Simulation summary

Within LDA, the (11-20) surface plane of Ba4N2HBr (R-3m) (10.0 Å slab) is found to have an electron affinity (EA) of 0.84 eV. A neutral S-on-Te antisite defect (S_{Te}) in Cd4S2SeTe (Amm2) (32-atom supercell, elemental reference states) was studied in PBEsol, where its E_form equals -0.66 eV.